First-principles data

r2SCAN+rVV10 gives a surface Hf atom (bonded to 4 F and 4 O; 2.2 Å below the adsorbate-free surface's top heavy atom) beside intact adsorbed hexafluoroacetylacetone (enol) on F-terminated m-HfO₂(-111) (18.3 F nm⁻²) (coverage 0.76 per nm²) (remark: the surface is metastable, as it has a lower form; a bond of the surface opens) a shortest bond length Hf-F of 1.93 Å, a longest bond length Hf-F of 2.21 Å, a shortest bond length Hf-O of 2.09 Å and a longest bond length Hf-O of 2.39 Å.